Relaxed structures from a DFT study of Sb substituting for Si at the metastable form of the coincidence interface of Si-terminated NiSi2(111) with N-terminated TiN(111)

They can include metastable forms and reference structures, such as a clean host or a free molecule. Learned potentials proposed many of the starting structures, and made any amorphous part.

A periodic cell (N48Ni36SbSi71Ti36), relaxed in r2SCAN with the first 45 atoms held:
192
Lattice="9.52 3.2978 0 -7.616 6.5957 0 -0.0978 -0.2688 24.8727" pbc="T T T"
Ti 0.23 1.734 19.207
Ti 2.212 3.739 19.192
Ti -0.53 4.455 19.18
Ti 3.134 1.023 19.334
Ti -2.58 2.3 19.33
Ti -3.425 4.989 19.309
Ti -6.394 5.539 19.324
Ti 4.136 5.991 19.331
Ti 1.374 6.605 19.339
Ti 7.956 2.834 19.395
Ti 5.018 3.283 19.395
Ti -1.523 7.114 19.366
N 4.733 1.567 20.428
N 1.815 2.122 20.371
N -0.968 2.896 20.363
N 6.617 3.94 20.432
N 1.079 4.915 20.362
N 0.097 7.712 20.428
N 0.018 0.171 20.532
N 3.673 4.339 20.528
N -1.768 5.422 20.497
N -3.869 3.402 20.581
N -4.79 5.954 20.581
N 2.978 7.175 20.591
Si -5.063 4.414 21.464
Si 0.92 1.249 21.676
Si -1.271 4.122 21.666
Si 2.285 4.577 21.665
Si 6.45 4.294 22.107
Si 0.495 7.688 22.103
Si -3.096 7.839 22.106
Ni -3.22 3.271 22.644
Ni -4.995 6.576 22.648
Ni 2.54 6.683 22.647
Ni 0.652 3.313 22.863
Ni 8.339 3.252 22.881
Ni 4.474 3.402 22.885
Ni -1.339 6.583 22.905
Si -1.232 2.18 23.397
Si 2.574 2.246 23.407
Si 0.606 5.511 23.41
Si 6.363 2.216 23.459
Si -3.17 5.428 23.485
Si 4.391 5.565 23.486
Si 2.633 8.836 23.491
Si -3.096 3.575 0.073
Si -4.932 6.861 0.074
Si 2.662 6.929 0.076
Si 0.754 3.596 0.196
Si 4.529 3.639 0.215
Si 8.425 3.592 0.211
Si -1.18 6.843 0.228
Ni 2.665 2.445 0.919
Ni -1.19 2.504 0.91
Ni 6.466 2.497 0.92
Ni 0.786 5.827 0.927
Ni -3.085 5.743 0.98
Ni 4.534 5.833 0.981
Ni 2.708 9.089 0.982
Si 0.74 1.404 1.677
Si -1.135 4.693 1.666
Si 2.65 4.672 1.675
Si 6.447 4.706 1.685
Si -3.054 7.967 1.685
Si 0.774 8.008 1.699
Si -4.963 4.691 1.775
Si -1.165 2.504 3.233
Si 2.658 2.477 3.24
Si 0.768 5.816 3.246
Si 6.47 2.506 3.253
Si -3.076 5.782 3.279
Si 4.55 5.815 3.282
Si 2.681 9.091 3.284
Ni 0.732 1.409 3.998
Ni -1.133 4.709 3.975
Ni 2.648 4.667 3.992
Ni 6.463 4.705 4.011
Ni -3.05 7.989 4.01
Ni 0.766 8.014 4.035
Ni -4.963 4.696 4.126
Si -3.029 3.602 4.802
Si 0.744 3.593 4.797
Si 4.566 3.599 4.782
Si 8.364 3.614 4.819
Si -4.976 6.921 4.809
Si -1.141 6.902 4.771
Si 2.645 6.861 4.816
Si -1.14 4.713 6.309
Si 2.647 4.66 6.343
Si -3.057 8.023 6.344
Si 0.726 1.408 6.36
Si -4.973 4.701 6.439
Si 6.479 4.716 6.352
Si 0.764 8.01 6.38
Ni -2.995 3.629 7.097
Ni 0.721 3.586 7.096
Ni 4.582 3.609 7.069
Ni 8.349 3.625 7.132
Ni 2.637 6.819 7.1
Ni -1.147 6.915 7.053
Ni -4.977 6.954 7.104
Si -3.062 5.863 7.84
Si 6.46 2.514 7.922
Si 0.625 5.729 7.941
Si 4.658 5.771 7.894
Si 2.646 9.088 7.877
Si 2.673 2.586 7.95
Si -1.125 2.475 8.065
Si -2.939 3.778 9.436
Si -1.227 6.955 9.439
Si 0.671 3.574 9.522
Si 4.635 3.642 9.549
Si -5.024 7.119 9.521
Si 8.345 3.581 9.612
Sb 2.543 6.579 9.681
Ni -3.138 6.044 10.072
Ni 2.656 8.948 10.139
Ni 0.672 1.413 10.222
Ni 6.477 2.469 10.162
Ni 2.714 2.762 10.215
Ni 4.873 5.792 10.209
Ni 0.366 5.667 10.291
Ni -1.355 2.608 10.414
Si -4.804 4.775 10.61
Si 4.569 1.577 11.213
Si -1.545 4.994 11.338
Si 0.344 7.793 11.318
Si 6.53 4.407 11.354
Si 2.239 3.845 12.192
Si 0.245 1.706 12.281
Si -6.309 5.564 12.313
Si 4.263 6.1 12.297
N 4.704 1.637 12.992
N -1.852 5.39 13.035
N 0.135 0.086 13.12
N 1.795 2.302 13.112
N 6.638 3.938 13.081
N 3.7 4.535 13.051
N 1.087 4.865 13.142
N 3.007 7.217 13.068
N 0.11 7.724 13.056
N -0.869 2.654 13.24
N -4.882 6.042 13.233
N -3.909 3.258 13.283
Ti -0.276 6.034 14.146
Ti -3.177 6.576 14.128
Ti 6.333 2.171 14.168
Ti -2.238 3.787 14.207
Ti 3.541 2.715 14.326
Ti -1.355 1.062 14.358
Ti 0.604 3.358 14.425
Ti 5.406 4.879 14.387
Ti 2.508 5.557 14.431
Ti 1.542 8.269 14.379
Ti 1.642 0.623 14.481
Ti -5.03 4.436 14.499
N -1.568 7.139 15.447
N -0.651 4.434 15.525
N -3.44 4.956 15.548
N 3.244 1.093 15.559
N 0.304 1.659 15.61
N -2.557 2.189 15.573
N 7.907 2.743 15.562
N 5.084 3.257 15.556
N 2.253 3.858 15.579
N -6.357 5.528 15.63
N 4.119 6.045 15.634
N 1.251 6.636 15.56
Ti -1.907 5.508 16.732
Ti 0.01 0.005 16.841
Ti 4.771 1.635 16.789
Ti 1.934 2.211 16.814
Ti -0.961 2.747 16.794
Ti -3.819 3.287 16.835
Ti 6.644 3.832 16.835
Ti 3.823 4.414 16.834
Ti 0.961 4.992 16.785
Ti -4.721 6.056 16.826
Ti 0.026 7.714 16.801
Ti 2.862 7.186 16.858
N 1.581 0.552 18.039
N 0.636 3.316 17.966
N -2.219 3.889 18.015
N 2.565 5.504 18.037
N -0.285 6.1 18.033
N -1.326 1.117 18.055
N 6.353 2.198 18.113
N 3.533 2.701 18.051
N -5.065 4.414 18.081
N 5.392 4.93 18.089
N -3.131 6.601 18.065
N 1.574 8.275 18.089

A periodic cell (N48Ni36SbSi71Ti36), relaxed in r2SCAN with the first 45 atoms held:
192
Lattice="9.52 3.2978 0 -7.616 6.5957 0 -0.0978 -0.2688 24.8727" pbc="T T T"
Ti 0.23 1.734 19.207
Ti 2.212 3.739 19.192
Ti -0.53 4.455 19.18
Ti 3.134 1.023 19.334
Ti -2.58 2.3 19.33
Ti -3.425 4.989 19.309
Ti -6.394 5.539 19.324
Ti 4.136 5.991 19.331
Ti 1.374 6.605 19.339
Ti 7.956 2.834 19.395
Ti 5.018 3.283 19.395
Ti -1.523 7.114 19.366
N 4.733 1.567 20.428
N 1.815 2.122 20.371
N -0.968 2.896 20.363
N 6.617 3.94 20.432
N 1.079 4.915 20.362
N 0.097 7.712 20.428
N 0.018 0.171 20.532
N 3.673 4.339 20.528
N -1.768 5.422 20.497
N -3.869 3.402 20.581
N -4.79 5.954 20.581
N 2.978 7.175 20.591
Si -5.063 4.414 21.464
Si 0.92 1.249 21.676
Si -1.271 4.122 21.666
Si 2.285 4.577 21.665
Si 6.45 4.294 22.107
Si 0.495 7.688 22.103
Si -3.096 7.839 22.106
Ni -3.22 3.271 22.644
Ni -4.995 6.576 22.648
Ni 2.54 6.683 22.647
Ni 0.652 3.313 22.863
Ni 8.339 3.252 22.881
Ni 4.474 3.402 22.885
Ni -1.339 6.583 22.905
Si -1.232 2.18 23.397
Si 2.574 2.246 23.407
Si 0.606 5.511 23.41
Si 6.363 2.216 23.459
Si -3.17 5.428 23.485
Si 4.391 5.565 23.486
Si 2.633 8.836 23.491
Si -3.105 3.579 0.073
Si -4.94 6.864 0.075
Si 2.651 6.931 0.076
Si 0.742 3.598 0.196
Si 4.517 3.642 0.214
Si 8.412 3.597 0.21
Si -1.189 6.847 0.227
Ni 2.654 2.449 0.919
Ni -1.202 2.509 0.914
Ni 6.451 2.501 0.918
Ni 0.773 5.828 0.927
Ni -3.091 5.749 0.976
Ni 4.521 5.836 0.977
Ni 2.693 9.095 0.979
Si 0.728 1.41 1.678
Si -1.148 4.697 1.674
Si 2.637 4.676 1.672
Si 6.434 4.71 1.683
Si -3.068 7.971 1.686
Si 0.758 8.012 1.69
Si -4.973 4.697 1.76
Si -1.184 2.511 3.237
Si 2.635 2.486 3.239
Si 6.444 2.511 3.249
Si 0.743 5.819 3.245
Si -3.091 5.789 3.274
Si 4.532 5.822 3.275
Si 2.658 9.099 3.278
Ni 0.715 1.418 4.001
Ni -1.156 4.713 3.994
Ni 2.626 4.678 3.989
Ni 6.441 4.712 4.006
Ni -3.078 7.993 4.012
Ni 0.738 8.019 4.018
Ni -4.978 4.707 4.098
Si -3.059 3.609 4.804
Si 0.725 3.601 4.799
Si 4.54 3.605 4.772
Si 8.342 3.62 4.805
Si -5 6.92 4.812
Si -1.167 6.909 4.775
Si 2.628 6.881 4.792
Si -1.172 4.725 6.341
Si 2.622 4.682 6.339
Si 6.442 4.717 6.344
Si -3.092 8.023 6.344
Si 0.703 1.423 6.369
Si -4.993 4.713 6.407
Si 0.731 8.018 6.353
Ni -3.059 3.623 7.103
Ni 0.703 3.62 7.088
Ni 4.552 3.624 7.055
Ni 8.329 3.612 7.111
Ni -5.014 6.934 7.112
Ni -1.186 6.931 7.062
Ni 2.631 6.86 7.074
Si -3.084 5.843 7.85
Si 6.424 2.53 7.923
Si 2.694 2.552 7.934
Si 4.551 5.789 7.899
Si 0.694 5.877 7.909
Si 2.607 9.063 7.914
Si -1.228 2.458 7.989
Si 4.586 3.65 9.519
Si -3.013 3.7 9.479
Si 2.589 6.708 9.466
Si -5.042 7.05 9.501
Si -1.283 6.977 9.462
Si 8.287 3.56 9.577
Sb 0.644 3.662 9.684
Ni -3.18 5.955 10.082
Ni 6.409 2.485 10.161
Ni 4.652 5.806 10.161
Ni 0.531 5.977 10.231
Ni 2.483 8.829 10.164
Ni 0.673 1.283 10.281
Ni 2.782 2.631 10.259
Ni -1.444 2.451 10.379
Si -4.964 4.717 10.526
Si 4.578 1.537 11.238
Si -1.482 5.089 11.321
Si 0.419 7.944 11.3
Si 6.465 4.393 11.358
Si 2.284 3.811 12.225
Si 0.248 1.681 12.309
Si -6.309 5.549 12.312
Si 4.22 6.102 12.288
N 4.715 1.627 13.01
N -1.824 5.398 13.02
N 0.119 7.753 13.04
N 0.142 0.074 13.142
N 1.804 2.286 13.134
N 6.63 3.935 13.086
N 3.713 4.521 13.07
N 1.107 4.851 13.132
N 2.997 7.213 13.096
N -0.863 2.649 13.236
N -4.885 6.04 13.235
N -3.921 3.254 13.256
Ti -0.258 6.043 14.131
Ti -3.172 6.567 14.132
Ti 6.342 2.167 14.172
Ti -2.241 3.789 14.184
Ti 3.55 2.702 14.348
Ti -1.359 1.065 14.363
Ti 0.607 3.359 14.431
Ti 5.402 4.881 14.381
Ti 2.51 5.554 14.438
Ti 1.546 8.268 14.381
Ti 1.649 0.617 14.491
Ti -5.026 4.432 14.495
N -1.561 7.137 15.446
N -0.649 4.435 15.517
N -3.434 4.952 15.541
N 3.251 1.086 15.568
N 0.304 1.657 15.612
N -2.556 2.193 15.567
N 7.909 2.743 15.566
N 5.09 3.258 15.562
N 2.255 3.854 15.585
N -6.353 5.524 15.636
N 4.122 6.044 15.636
N 1.253 6.635 15.561
Ti -1.901 5.505 16.727
Ti 0.01 0.005 16.845
Ti 4.775 1.634 16.795
Ti 1.934 2.207 16.819
Ti -0.959 2.747 16.793
Ti -3.813 3.287 16.829
Ti 6.645 3.833 16.836
Ti 3.825 4.413 16.837
Ti 0.962 4.991 16.787
Ti -4.714 6.054 16.826
Ti 0.029 7.712 16.802
Ti 2.864 7.184 16.859
N 1.584 0.55 18.041
N 0.636 3.316 17.966
N -2.218 3.889 18.015
N 2.566 5.503 18.039
N -0.284 6.1 18.033
N -1.325 1.118 18.055
N 6.355 2.199 18.114
N 3.535 2.7 18.053
N -5.062 4.412 18.08
N 5.393 4.932 18.089
N -3.128 6.6 18.066
N 1.575 8.274 18.09

A slab (N48Ni36SbSi71Ti36), relaxed in r2SCAN with the first 45 atoms held:
192
Lattice="9.52 3.2978 0 -7.616 6.5957 0 0 0 37.06" pbc="T T F"
Ti 0.23 1.734 12.432
Ti 2.212 3.739 12.417
Ti -0.53 4.455 12.404
Ti -3.425 4.989 12.533
Ti -6.394 5.539 12.548
Ti -2.58 2.3 12.554
Ti 7.956 2.834 12.62
Ti 5.018 3.283 12.619
Ti 4.136 5.991 12.556
Ti 1.374 6.605 12.563
Ti -1.523 7.114 12.591
Ti -4.482 7.619 12.559
N 1.815 2.122 13.595
N -0.968 2.896 13.588
N 1.079 4.915 13.586
N 6.617 3.94 13.657
N -1.768 5.422 13.721
N 0.097 7.712 13.653
N -2.883 8.163 13.653
N 0.018 0.171 13.757
N -3.869 3.402 13.806
N 3.673 4.339 13.753
N -4.79 5.954 13.805
N 2.978 7.175 13.816
Si -5.063 4.414 14.689
Si 0.92 1.249 14.901
Si -1.271 4.122 14.89
Si 2.285 4.577 14.89
Si 6.45 4.294 15.331
Si 0.495 7.688 15.328
Si -3.096 7.839 15.33
Ni -3.22 3.271 15.869
Ni -4.995 6.576 15.873
Ni 2.54 6.683 15.871
Ni 0.652 3.313 16.087
Ni 8.339 3.252 16.106
Ni 4.474 3.402 16.109
Ni -1.339 6.583 16.13
Si -1.232 2.18 16.622
Si 2.574 2.246 16.631
Si 0.606 5.511 16.635
Si 6.363 2.216 16.683
Si -3.17 5.428 16.709
Si 4.391 5.565 16.71
Si 2.633 8.836 16.715
Sb -0.639 4.417 5.131
N -0.936 2.836 6.443
N 0.883 4.936 6.44
N 0 0.018 6.503
N 1.892 2.224 6.539
N 6.675 3.862 6.514
N 3.808 4.409 6.503
N -1.84 5.459 6.456
N -4.739 6.049 6.505
N 2.857 7.149 6.506
N -2.838 8.242 6.515
N -3.773 3.318 6.553
N 0 7.68 6.561
Ti -1.262 1.098 7.324
Ti 2.552 5.505 7.314
Ti -3.175 6.616 7.332
Ti 6.352 2.225 7.389
Ti 3.515 2.754 7.361
Ti -5.085 4.407 7.362
Ti 5.396 4.947 7.367
Ti -6.016 7.142 7.354
Ti 1.599 8.263 7.367
Ti 0.703 3.256 7.504
Ti -2.287 3.831 7.529
Ti -0.298 6.138 7.533
N 0.309 1.661 8.807
N -2.545 2.213 8.832
N 7.936 2.783 8.842
N 5.082 3.299 8.844
N 2.231 3.855 8.807
N -3.477 4.958 8.844
N -6.342 5.508 8.841
N 4.117 6.05 8.84
N 1.285 6.614 8.831
N -1.569 7.153 8.848
N -4.416 7.678 8.823
N -0.625 4.418 8.862
Ti 0.009 0.023 10.025
Ti 1.936 2.18 10.02
Ti -0.956 2.767 10.03
Ti 3.807 4.401 10.026
Ti 0.965 4.969 10.028
Ti -4.734 6.036 10.045
Ti 2.857 7.17 10.047
Ti 6.651 3.882 10.075
Ti -1.894 5.513 10.057
Ti 5.677 6.597 10.066
Ti 0.029 7.747 10.093
Ti -2.835 8.232 10.073
N 0.648 3.301 11.19
N 6.354 2.22 11.346
N 3.517 2.707 11.271
N -2.226 3.874 11.251
N -5.079 4.408 11.299
N 8.208 4.421 11.275
N 5.38 4.942 11.302
N 2.568 5.503 11.254
N -0.265 6.104 11.271
N -3.151 6.603 11.297
N -6.034 7.138 11.252
N 1.595 8.284 11.302
Si -3.196 3.299 18.175
Si -5.032 6.581 18.178
Si 2.563 6.649 18.178
Si 0.654 3.313 18.301
Si 8.317 3.318 18.314
Si 4.426 3.361 18.316
Si -1.277 6.561 18.331
Ni -1.293 2.229 19.028
Ni 2.566 2.166 19.031
Ni 6.356 2.215 19.016
Ni 0.687 5.541 19.035
Ni -3.184 5.466 19.079
Ni 4.434 5.554 19.085
Ni 2.594 8.811 19.077
Si 0.641 1.122 19.791
Si -1.241 4.419 19.79
Si 2.552 4.395 19.791
Si 6.343 4.421 19.797
Si -3.156 7.681 19.809
Si 0.662 7.726 19.802
Si -5.068 4.417 19.865
Si -1.265 2.225 21.356
Si 2.567 2.189 21.359
Si 6.35 2.213 21.359
Si -3.177 5.492 21.383
Si 0.669 5.531 21.36
Si 4.455 5.535 21.389
Si 2.564 8.808 21.38
Ni 0.642 1.118 22.122
Ni -1.236 4.437 22.119
Ni 2.565 4.389 22.12
Ni 6.358 4.412 22.131
Ni 0.638 7.731 22.135
Ni -5.08 4.425 22.209
Ni -3.153 7.681 22.151
Si -3.148 3.325 22.891
Si 0.649 3.312 22.893
Si 4.466 3.289 22.914
Si 8.267 3.322 22.919
Si 2.529 6.6 22.913
Si -5.072 6.626 22.964
Si -1.243 6.62 22.956
Si 0.662 1.112 24.475
Si -5.083 4.433 24.52
Si -1.247 4.443 24.47
Si 2.564 4.387 24.467
Si 6.364 4.413 24.465
Si -3.154 7.681 24.507
Si 0.639 7.724 24.479
Ni -3.154 3.34 25.173
Ni 0.654 3.307 25.183
Ni 4.485 3.275 25.217
Ni 8.275 3.336 25.234
Ni 2.507 6.589 25.206
Ni -5.075 6.626 25.309
Ni -1.233 6.625 25.291
Si 4.458 5.51 25.9
Si -1.293 2.269 26.022
Si 2.572 2.228 26.087
Si 6.389 2.217 26.114
Si -3.158 5.525 26.066
Si 0.625 5.476 26.11
Si 2.556 8.777 26.059
Si 0.597 3.198 27.469
Si 8.387 3.401 27.518
Si 4.519 3.293 27.611
Si -3.222 3.402 27.587
Si 2.463 6.521 27.588
Si -1.254 6.608 27.729
Si -5.188 6.698 27.836
Ni 4.41 5.499 28.064
Ni -1.415 2.343 28.277
Ni -3.236 5.585 28.299
Ni 2.517 8.632 28.326
Ni 2.623 2.333 28.381
Ni 6.493 2.328 28.407
Ni 0.624 5.339 28.412
Ni 0.538 1.111 28.85
Si 4.479 7.613 29.114
Si -3.116 7.742 29.091
Si 6.255 4.589 29.219
Si 0.635 7.501 29.152
Si 2.716 4.523 29.273
Si 0.758 3.215 29.838
Si 8.349 3.261 29.949
Si 4.487 5.622 30.527

A slab (N48Ni36SbSi71Ti36), relaxed in r2SCAN with the first 45 atoms held:
192
Lattice="9.52 3.2978 0 -7.616 6.5957 0 0 0 37.06" pbc="T T F"
Ti 0.23 1.734 12.432
Ti 2.212 3.739 12.417
Ti -0.53 4.455 12.404
Ti -3.425 4.989 12.533
Ti -6.394 5.539 12.548
Ti -2.58 2.3 12.554
Ti 7.956 2.834 12.62
Ti 5.018 3.283 12.619
Ti 4.136 5.991 12.556
Ti 1.374 6.605 12.563
Ti -1.523 7.114 12.591
Ti -4.482 7.619 12.559
N 1.815 2.122 13.595
N -0.968 2.896 13.588
N 1.079 4.915 13.586
N 6.617 3.94 13.657
N -1.768 5.422 13.721
N 0.097 7.712 13.653
N -2.883 8.163 13.653
N 0.018 0.171 13.757
N -3.869 3.402 13.806
N 3.673 4.339 13.753
N -4.79 5.954 13.805
N 2.978 7.175 13.816
Si -5.063 4.414 14.689
Si 0.92 1.249 14.901
Si -1.271 4.122 14.89
Si 2.285 4.577 14.89
Si 6.45 4.294 15.331
Si 0.495 7.688 15.328
Si -3.096 7.839 15.33
Ni -3.22 3.271 15.869
Ni -4.995 6.576 15.873
Ni 2.54 6.683 15.871
Ni 0.652 3.313 16.087
Ni 8.339 3.252 16.106
Ni 4.474 3.402 16.109
Ni -1.339 6.583 16.13
Si -1.232 2.18 16.622
Si 2.574 2.246 16.631
Si 0.606 5.511 16.635
Si 6.363 2.216 16.683
Si -3.17 5.428 16.709
Si 4.391 5.565 16.71
Si 2.633 8.836 16.715
N 0.004 0.007 6.516
N 4.776 1.659 6.526
N 1.918 2.204 6.501
N -0.951 2.757 6.5
N -3.806 3.308 6.519
N 6.666 3.854 6.528
N 3.822 4.407 6.516
N 0.964 4.966 6.5
N -1.897 5.514 6.512
N -4.75 6.053 6.518
N 2.866 7.162 6.52
N 0.007 7.715 6.527
Ti 1.592 0.561 7.322
Ti -1.262 1.108 7.331
Ti 3.501 2.761 7.33
Ti 0.643 3.31 7.298
Ti -2.212 3.861 7.318
Ti -5.069 4.409 7.335
Ti 5.408 4.957 7.342
Ti 2.549 5.506 7.322
Ti -0.311 6.059 7.326
Ti -3.167 6.612 7.337
Ti 1.592 8.252 7.342
Ti 6.355 2.21 7.362
N 0.315 1.654 8.839
N 2.24 3.852 8.838
N -0.625 4.42 8.835
N -2.549 2.211 8.867
N 7.933 2.769 8.886
N 5.084 3.298 8.885
N -3.481 4.96 8.879
N -6.343 5.509 8.883
N 4.133 6.053 8.883
N 1.288 6.622 8.866
N -1.567 7.162 8.881
N -4.426 7.69 8.865
Ti 0.004 0.01 10.014
Ti 1.914 2.192 9.978
Ti -0.959 2.765 9.974
Ti -3.813 3.313 10.035
Ti 3.82 4.407 10.013
Ti 0.976 4.97 9.973
Ti -1.896 5.514 9.998
Ti -4.752 6.046 10.036
Ti 2.873 7.166 10.043
Ti 6.653 3.863 10.066
Ti 0.024 7.722 10.061
Ti -2.845 8.24 10.059
N 1.581 0.55 11.249
N 0.642 3.308 11.178
N -2.216 3.877 11.239
N 2.562 5.499 11.249
N 6.355 2.213 11.346
N 3.509 2.709 11.268
N -5.07 4.408 11.297
N 8.212 4.426 11.269
N 5.385 4.946 11.3
N -0.27 6.092 11.259
N -3.146 6.6 11.29
N 1.591 8.277 11.301
Si -3.196 3.299 18.179
Si -5.032 6.577 18.18
Si 2.563 6.651 18.18
Si 0.653 3.312 18.302
Si 8.319 3.32 18.313
Si 4.422 3.358 18.316
Si -1.276 6.564 18.33
Ni -1.294 2.229 19.029
Ni 2.561 2.16 19.032
Ni 6.358 2.221 19.01
Ni 0.686 5.543 19.031
Ni -3.179 5.467 19.079
Ni 4.43 5.551 19.082
Ni 2.593 8.815 19.085
Si 0.634 1.125 19.803
Si -1.237 4.418 19.79
Si 2.548 4.389 19.784
Si 6.342 4.423 19.797
Si -3.151 7.687 19.799
Si 0.659 7.728 19.799
Si -5.067 4.416 19.854
Si -1.266 2.223 21.363
Si 2.559 2.181 21.362
Si 6.358 2.222 21.354
Si -3.169 5.495 21.384
Si 0.665 5.524 21.357
Si 4.448 5.525 21.385
Si 2.561 8.812 21.391
Ni 0.628 1.122 22.148
Ni -1.232 4.431 22.117
Ni 2.551 4.371 22.104
Ni 6.356 4.418 22.131
Ni -3.139 7.695 22.131
Ni 0.635 7.727 22.132
Ni -5.072 4.418 22.185
Si -3.143 3.327 22.898
Si 0.642 3.314 22.941
Si 4.463 3.299 22.909
Si 8.249 3.318 22.94
Si -5.062 6.63 22.918
Si -1.247 6.613 22.949
Si 2.532 6.586 22.87
Si 0.635 1.13 24.516
Si -5.077 4.43 24.492
Si -1.247 4.429 24.481
Si 2.542 4.371 24.46
Si 6.375 4.422 24.481
Si -3.137 7.71 24.489
Si 0.626 7.719 24.484
Ni 2.51 6.561 25.134
Ni -3.148 3.344 25.177
Ni 4.479 3.301 25.207
Ni -5.051 6.65 25.217
Ni 0.631 3.32 25.264
Ni 8.25 3.323 25.268
Ni -1.247 6.612 25.276
Si 4.452 5.525 25.922
Si 2.557 8.775 25.911
Si -1.279 2.233 26.071
Si 2.553 2.248 26.056
Si 6.375 2.219 26.117
Si -3.176 5.532 26.061
Si 0.633 5.491 26.117
Si 2.495 6.542 27.515
Si 4.529 3.348 27.6
Si -3.19 3.369 27.561
Si -1.252 6.624 27.693
Si -5.099 6.724 27.66
Si 0.602 3.253 27.758
Si 8.355 3.343 27.768
Ni 4.432 5.57 28.121
Ni 2.632 8.644 28.088
Ni -1.394 2.275 28.313
Ni 2.652 2.385 28.29
Ni -3.202 5.543 28.332
Ni 6.395 2.235 28.409
Ni 0.641 5.523 28.42
Ni 0.688 1.046 28.876
Si -1.309 4.427 29.084
Si 2.615 4.542 29.224
Si 6.275 4.478 29.177
Si -3.176 7.721 29.164
Si 0.741 7.76 29.208
Si -5.028 4.383 29.317
Si 2.654 9.08 30.333
Si 4.484 5.501 30.52
Sb 2.327 1.6 30.762
